{"formula": "VTi2ZrSi2Ge2", "sg": "Pmm2", "case": "m/n superlattice, m = 1, n = 1", "xc": "DFT-PBEsol", "Ge–neighbour distance averaged over the 12 closest atoms [Å]": 2.837}